First-principles data

SiI2OCH(CH2N(CH3)2)(CH3) adsorbed on Ni/Si-terminated NiSi(010) (axes b < a < c) was studied in r2SCAN+rVV10//rev-vdW-DF2 (remark: the same calculation in rev-vdW-DF2 missed its lab check; the surface itself rearranges), where its formation energy (against CH4(g), NH3(g), H2O(g), SiH4(g), HI(g) and H2(g)) equals -0.15 eV.
Within PBEsol ΔSCF on HSE06 geometries, a Hf atom (bonded to 1 H at 2.00 Å and 6 O at 2.06 to 2.28 Å; bonded to the added H; 4.8 Å into the amorphous Hf0.5Zr0.5O2 from the SiO2/Hf0.5Zr0.5O2 interface nearest the channel's upper face) at interstitial H (charge -1; 4.4 Å into the amorphous Hf0.5Zr0.5O2 from the SiO2/Hf0.5Zr0.5O2 interface nearest the channel's lower face) in a stack of Hf0.5Zr0.5O2/SiO2 on Si(001) (remark: atoms' shifts narrowly missed their lab check; one small model of the interface; includes a wider rearrangement of the stack; a final state kept from drawing electrons into an empty level; the frozen core made Hf's shifts 21% too large in test molecules) is found to have a final-state contribution to the Hf 4f core-level shift relative to the mean line inside defect-free amorphous Hf0.5Zr0.5O2 of -0.08 eV.
An O atom (bonded to 4 In; 3.38 Å from the defect) (the lower in shift of 2 such) at interstitial H (charge +1; as a hydroxyl; nearest metals Zn at 2.4 Å, In at 2.6 Å, In at 2.7 Å, In at 3.0 Å and In at 3.1 Å) in In-Zn-O in the amorphous phase (In:Zn at. ratio 5:1) was studied in r2SCAN meta-GGA (remark: not checked against measurements; a learned potential made the glass; without the cell's charged background, about 0.2 eV higher per unit of positive charge; with the core hole its sign may differ), where its initial-state O 1s core-level shift (CLS) from the mean O binding energy in the defect-free film equals 0.14 eV and its defect-induced initial-state shift in the O 1s binding energy of the same atom equals 0.06 eV.
Vacancy-assisted Fe migration in MoP in P-6m2, #187 (substitutional on the P site, paired with V_P) was studied in RPBE on r2SCAN geometries (remark: not checked against measurements), where its solute–vacancy binding enthalpy at 0 K (positive when the pair is bound) equals 0.00 eV.
Within HSE06 on r2SCAN geometries, heavily doped BP (F-43m) with 1.56% substitution of B by Si ([Si] = 6.7×10²⁰ cm⁻³) (periodic dopants in charge state q = 0, undoped lattice parameters from r2SCAN, w/o SOC) (remark: not checked against measurements) is found to have a Fermi velocity relative to that of the undoped band, corrected for supercell zone folding of 0.99, a fraction of spectral weight remaining in the unfolded band at the Fermi surface (FS) of 97 %, a Si band character at EF of 2.5 % and a projected weight of the undoped band on the atom to be replaced, at the Fermi surface of 0.6 %.
Within r2SCAN meta-GGA, an O atom (bonded to 1 Ga and 2 Zn; to 1 Ga and 3 Zn without the defect; 2.72 Å from the defect) at an O vacancy (charge 0; the missing O was bonded to 2 Ga and 2 Zn; nearest metals Ga at 1.5 Å, Ga at 1.6 Å, Zn at 2.5 Å, Zn at 2.8 Å and Zn at 3.3 Å) in In-Ga-Zn oxide (amorphous, 1:1:4 metal atomic ratio) (remark: such values missed their lab check; a learned potential made the glass; includes a lasting rearrangement of the glass) is found to have a ¹⁷O C_Q of 4.64 MHz and a η (EFG) of 0.17.
Within PBEsol on HSE06 geometries, an O–Zr defect pair (O_i–Zr_Y) in cubic Y2O3 in Ia-3, #206 (charge 0, spin 1/2, on the Y site with 6 O at a mean 2.28 Å, about C1 symmetry, nucleus: Zr with 7 O at 2.12 to 2.25 Å, part of the defect, 2.12 Å from the atom with the most spin) (remark: this charge is never the stable one; the isotropic part is numerically unsure by about 3 MHz; the isotropic part lacks core polarization) is found to have a ⁹¹Zr Fermi contact term A_iso of 11.7 MHz.
An O atom (bonded to 3 In and 1 Zn; to 2 In and 2 Zn without the defect; 3.85 Å from the defect) at interstitial H (charge -1; as H on metal; nearest metals Zn at 1.7 Å, Zn at 1.8 Å, Zn at 1.9 Å, Ga at 3.5 Å and In at 3.5 Å) in In-Ga-Zn oxide (amorphous, 2:1:3 metal atomic ratio) was studied in r2SCAN meta-GGA (remark: not checked against measurements; a learned potential made the glass; usually not the lowest form at this charge; includes a lasting rearrangement of the glass; without the cell's charged background, about 0.2 eV higher per unit of positive charge; with the core hole its sign may differ), where its initial-state O 1s core-level shift (CLS) from the mean O binding energy in the defect-free film equals -0.02 eV and its defect-induced initial-state shift in the O 1s binding energy of the same atom equals 0.16 eV.
Within r2SCAN ΔSCF on r2SCAN+rVV10 geometries, an N atom (in C8H24N4Ta; bonded to 2 C and Ta; one of 3 alike) of the adsorbed product of the step O-H* + Ta(NMe2)5 → O-Ta(NMe2)4* + HNMe2 on hydroxylated m-HfO2(-111) slab with 2.3 singly coordinated and 2.3 bridge-bonded OH groups per nm² of surface (surface coverage 0.76 nm⁻²) (remark: its lab check passed, but had no case like this; the product may have lower forms) is found to have a binding energy Eb of the nitrogen 1s level with respect to the vacuum level of the surface without adsorbates (calibrated to one measured line) of 403.00 eV.
antipolar orthorhombic (Pbca) ZrO2 with Nd on 6.25% of the cation sites and compensating vacancies on 1.56% of the O sites (clamped to the polar phase's (001) plane at 0% biaxial strain, in its own lowest orientation, one quasi-random Zr30Nd2O63 cell) was studied in HSE06 on r2SCAN+rVV10 geometries (remark: not checked against measurements; 4f levels left out), where its highest occupied energy level vs. that of the ferroelectric Pca2_1 film, aligned on the anions equals -0.08 eV and its CBM relative to the polar Pca21 film's CBM, anion-aligned equals 0.05 eV.
atomic H on PF3-precovered (3.2 nm⁻²) Al/Ni-terminated NiAl(110) (A = 0.94 nm²) was studied in rev-vdW-DF2, where its shortest H–Ni bond length between adsorbate and surface equals 1.69 Å and its shortest H–Al bond length between adsorbate and surface equals 2.00 Å.
The band of the skeletal bend at N bonded to two C, Ge and Hf (mixed with the Ge-N stretch of N bonded to two C, Ge and Hf; skeletal bend at Hf bonded to two Ge and three N; one mode per cell) at the reacting site after the step Hf(NMe2)4 → Hf(NMe2)3* + NMe2* on clean Ge(100)-p(2×2) with buckled dimers (simulation cell of 1.3 nm²) was studied in r2SCAN+rVV10 (remark: not checked against measurements; the product may have lower forms), where its absolute IR intensity A per cell (E-field perpendicular to the surface) equals 3.0 km/mol.
A Ga atom (bonded to 4 O; 2.82 Å from the defect) at interstitial H (charge +1; as a hydroxyl; nearest metals Ga at 2.3 Å, Zn at 2.3 Å, Zn at 2.7 Å, Ga at 2.8 Å and In at 3.0 Å) in amorphous InGaZnO4 of low density (5.53 g/cm³) was studied in r2SCAN meta-GGA (remark: not checked against measurements; a learned potential made the glass; without the cell's charged background, about 0.2 eV higher per unit of positive charge; with the core hole its sign may differ), where its initial-state Ga 1s core-level shift (CLS) from the mean Ga binding energy in the defect-free film equals 0.07 eV and its defect-induced initial-state shift in the Ga 1s binding energy of the same atom equals 0.25 eV.
Within r2SCAN on r2SCAN+rVV10 geometries, a substrate-free (10-11) slab of 6 cation planes cut from hexagonal La2O3 (space group P-3m1) (3 H2O adsorbed per side per 55 Å², (2×1) surface unit cell, indices of the 3.9 × 3.9 × 6.1 Å bulk cell) (remark: not checked against measurements; sensitive to the arrangement of H) is found to have an abs. face-to-face vacuum-level offset of 0.00 eV.
Within r2SCAN meta-GGA, a Pd atom occupying a Ti lattice site (Pd_Ti) in TiSi2 in Cmcm, #63 (Δμi ≤ 0 and vacancy E_f ≥ 0 as the only bounds on the rich limits, no limits from other compounds) (remark: not checked against measurements) is found to have a defect formation energy of dissolved Pd, Ti-rich chemical potentials, bulk Pd reference of 2.49 eV and a defect formation energy of dissolved Pd, Si-rich chemical potentials, bulk Pd reference of 1.08 eV.
Within r2SCAN+rVV10, the etch step *Ga + *NH2 + HF(g) → *Ga-F + NH3(g) (HF turning NH2 into NH3; once the site has reacted with 1 HF) on NH2- and H-covered (10-10) face of GaN (one NH2 on each topmost gallium, one H on each topmost nitrogen) (in-plane cell area of 0.99 nm²) (remark: the saddle covers only a later part of the step; the saddle may be that of another motion; charges from the smooth valence density) is found to have a net Bader charge on the N atom involved in the reaction at the transition state of -1.39 e, a net Bader charge on the F atom involved in the reaction at the transition state of -0.81 e and a net Bader charge on the H atom involved in the reaction at the transition state of 0.69 e.
Within HSE06 ΔSCF, a Ge atom (bonded to 1 Si at 2.40 Å and 2 Ge at 2.44 to 2.59 Å; 2.1 Å from the defect's centre; 2.1 Å into the Si0.5Ge0.5 from the interface) at a Si vacancy (charge 0; 0.7 Å into the Si0.5Ge0.5 from the interface) in a stack of pseudomorphic Si0.5Ge0.5 on Si(001) (remark: atoms' shifts narrowly missed their lab check; one small model of the interface) is found to have a Ge 2p core-level shift (CLS) referenced to the same atom in the defect-free cell of -0.09 eV.
The reaction O-InEt2* + NH3 → O-InEt(NH2)* + C2H6 (co-reactant's ligand exchange; following O-H* + InEt3 → O-InEt2* + C2H6; the grafted In is bonded to one O and one OH of the surface) on SiO2(101) (α-cristobalite, 4.9 single silanols/nm²) (simulation cell of area 1.63 nm²) was studied in HSE06-D3(BJ)//r2SCAN+rVV10, where its theoretical thin-slab band gap including surface states before the reaction equals 5.28 eV, its slab HOMO energy vs. vacuum before reaction equals -6.46 eV, its E_LUMO − E_vac of the slab before reaction equals -1.17 eV, its theoretical transition-state bandgap of the thin slab with surface states included equals 5.55 eV, its theoretical energy gap of the reacted thin slab including surface states once any gaseous product has left equals 5.67 eV and its slab HOMO energy vs. vacuum after reaction (any gas-phase product removed) equals -6.89 eV.
A Cu–Ga defect pair (Cu_i–Ga_Al) in alpha-Al2O3 in R-3c, #167 (charge +2, spin 1/2, about C1 symmetry, nucleus: O with 1 Cu at 1.91 Å and 4 Al at 1.91 to 2.09 Å, 1.91 Å from the atom with the most spin) was studied in PBEsol on HSE06 geometries, where its Fermi contact hyperfine coupling a_iso of ¹⁷O equals -32.5 MHz, its ¹⁷O dipolar hyperfine coupling T (A∥ = a_iso + 2T) equals -19.8 MHz, its ¹⁷O nuclear quadrupole coupling e²Qq/h equals 2.70 MHz and its ∫(ρ↑ − ρ↓) dV over the atom's Voronoi cell equals 0.113 electrons.
tin substituting for indium near the interface of amorphous HfO2 on amorphous In3GaZn2O8 (1.8 Å into the amorphous In3GaZn2O8 from interface 2, at a site bonded to 6 O, Fermi level at the VBM of amorphous In3GaZn2O8, against grey Sn and tetragonal In) was studied in HISS (remark: one site in one model; a hybrid's energy for a metal is a doubtful reference; not checked against measurements), where its ΔEf, charge state +1 equals -2.35 eV.
Within r2SCAN+rVV10, the reaction MoCl5 → MoCl4* + Cl* (dissociative adsorption) on clean Ni(111) (surface supercell of 0.83 nm²) is found to have a zero-point vibrational energy (ZPVE) correction to the barrier height, measured from the adsorbed state of -0.01 eV, a ΔE_ZPE of the TS with respect to the separated reactants of 0.00 eV, a zero-point correction to E_ads before reaction of 0.00 eV and a zero-point vibrational contribution to the energy of reaction, with the separated reactants as the zero of energy and the product as the final state of 0.00 eV.
Within r2SCAN+rVV10 with HSE06 band edges, Rh on Ge's site in cristobalite-like GeSe2 in I-42d (in the growth that favours it most, with chemical potentials relative to the elements of -1.18 eV for Rh and -0.49 eV for Ge) (remark: not checked against measurements) is found to have a formation energy in the +2 charge state with the Fermi level at the valence band maximum of 1.74 eV, a formation energy in the +1 charge state with the Fermi level at the valence band maximum of 1.63 eV, a formation energy in the 0 charge state with the Fermi level at the valence band maximum of 2.20 eV, a formation energy in the -1 charge state with the Fermi level at the valence band maximum of 3.30 eV, a formation energy in the -2 charge state with the Fermi level at the valence band maximum of 5.31 eV and a formation energy in the -3 charge state with the Fermi level at the valence band maximum of 7.16 eV.
Within HSE06 on r2SCAN geometries, an O atom (bonded to 2 Ga and 1 Zn at 1.82 to 1.99 Å) in Ga-Zn-O in the amorphous phase (Ga:Zn at. ratio 5:1) (melt-quench model no. 5, without defects) (remark: such values missed their lab check; a learned potential made the glass) is found to have a ¹⁷O C_Q of 5.74 MHz.
An O atom (bonded to 3 In and 1 Ga; 3.11 Å from the defect) at interstitial H (charge +1; as a hydroxyl; nearest metals In at 2.5 Å, In at 2.5 Å, Ga at 2.5 Å, Ga at 2.5 Å and In at 2.9 Å) in amorphous In-Ga-Zn oxide (In:Ga:Zn = 2:1:1) was studied in LAK on r2SCAN geometries (remark: such values missed their lab check; a learned potential made the glass), where its ¹⁷O C_Q equals -2.59 MHz.
An O atom (bonded to 1 In and 3 Zn; 3.38 Å from the defect) at an O vacancy (charge +2; the missing O was bonded to 1 In, 1 Ga and 1 Zn; nearest metals Zn at 2.7 Å, Zn at 2.7 Å, Ga at 2.8 Å, In at 3.1 Å and Ga at 3.6 Å) in amorphous In-Ga-Zn oxide (In:Ga:Zn = 2:1:2) was studied in HSE06 on r2SCAN geometries (remark: such values missed their lab check; a learned potential made the glass; includes a lasting rearrangement of the glass), where its ¹⁷O C_Q equals -3.09 MHz.
Within r2SCAN+rVV10, the reaction N-H* + N-B(NH2)2* → (N)2B(NH2)* + NH3 (condensation; following N-H* + BCl3 → N-BCl2* + HCl and then N-BCl2* + NH3 → N-BCl(NH2)* + HCl and then N-BCl(NH2)* + NH3 → N-B(NH2)2* + HCl; the grafted B is bonded to one NH of the surface) on (0001) surface of β-Si3N4 covered with NH2 (6.0 nm⁻²) and NH (6.0 nm⁻²) (simulation cell of area 1.50 nm²) is found to have a theoretical thin-slab band gap including surface states before the reaction of 3.73 eV and a theoretical energy gap of the reacted thin slab including surface states once any gaseous product has left of 3.74 eV.
An O vacancy holding one H (charge 0; as H on metal; the missing O was bonded to 1 In and 2 Ga; nearest metals In at 2.1 Å, Ga at 2.1 Å, Ga at 2.2 Å, Ga at 3.1 Å and In at 3.4 Å) in In-Ga-O in the amorphous phase (In:Ga at. ratio 1:1) was studied in HSE06 hybrid DFT (remark: not checked against measurements; a learned potential made the glass; a separate and much higher structure than the next lower charge's), where its ΔE vs. the mean of the q+1 and q−1 charge states (state q never stable if ΔE > 0) equals 2.02 eV.
F interstitial migration in V2N in P-31m, #162 (along [001], the slowest diffusion direction) was studied in RPBE + harmonic transition-state theory on rescaled r2SCAN geometries and vibrations (remark: not checked against measurements; reaching this path from the most stable site may cost more), where its log10 of the diffusion coefficient in m²/s at 100 °C equals -31.4, its log10 of the diffusion coefficient in m²/s at 400 °C equals -20.2, its log10 of the diffusion coefficient in m²/s at 800 °C equals -15.0, its diffusion Ea (local Arrhenius slope, 400 °C) equals 1.86 eV and its base-10 logarithm of the Arrhenius prefactor for diffusion in m²/s at 400 °C equals -6.3.
Within harmonic transition-state theory on optB88-vdW//rev-vdW-DF2, the reaction RhCl(PF3)2* → RhCl(PF3)* + PF3* on Rh(211) precovered with 7.9 CH3 per nm² (1.78 nm² cell) (remark: the same calculation in rev-vdW-DF2 missed its lab check on clean surfaces' barriers; the layer rearranges into a higher form than its reference, and a lower one may exist; the search may have missed a lower arrangement of the layer; only an estimate, as no saddle converged; may be too fast, as any rise to the separated fragments isn't counted) is found to have a log10 of the probability of reaction per impinging gas molecule at 300 °C, provided the layer does not block it of -1.3.
Within PBEsol (partly with r2SCAN force constants) + T-matrix and Boltzmann transport, the Mn interstitial (Mn_i) in cubic GaAs (defect charge +2, spin moment 5 μB, phonon-electron scattering not included) (remark: the same calculation in r2SCAN missed its lab check on dopants that give free carriers; the defect's scattering is probably a little low; leaves out scattering by the defect's spin or reorientation) is found to have a lattice heat conductivity for 1 × 10¹⁷ defects per cubic centimetre at 300 K of 35.9 W/(m K), a lattice thermal conductivity (LTC) with 1 × 10^18 defects/cm^3 at T = 300 K of 35.8 W/(m K), a lattice thermal conductivity (LTC) with 1 × 10^19 defects/cm^3 at T = 300 K of 34.3 W/(m K), a phonon thermal conductivity at 300 K and a defect density of 1 × 10²⁰ cm⁻³ of 26.3 W/(m K) and a lattice thermal conductivity at 300 K for a defect concentration of 1 × 10²¹ cm⁻³ of 12.9 W/(m K).
An O atom (bonded to 2 In and 1 Ga; 3.02 Å from the defect) at an O vacancy (charge +2; the missing O was bonded to 4 In; nearest metals In at 2.3 Å, In at 2.4 Å, In at 2.6 Å, In at 2.7 Å and Ga at 3.3 Å) in In-Ga-Zn oxide (amorphous, 3:2:1 metal atomic ratio) was studied in LAK on r2SCAN geometries (remark: such values missed their lab check; a learned potential made the glass; the structure isn't a minimum in HSE06), where its ¹⁷O C_Q equals 4.85 MHz.
Tb-substituted polar orthorhombic HfO2 with Tb on 6.25% of cation sites and 1.56% of the O sites vacant to compensate it (0 GPa, Hf30Tb2O63 quasirandom supercell, single configuration, single domain, 1-axis on the long axis, 3-axis on the polarization vector as defined from cubic fluorite) was studied in DFT-LDA (remark: not checked against measurements), where its second-order elastic constant C44 equals 90 GPa, its second-order elastic constant C55 equals 88 GPa and its second-order elastic constant C66 equals 127 GPa.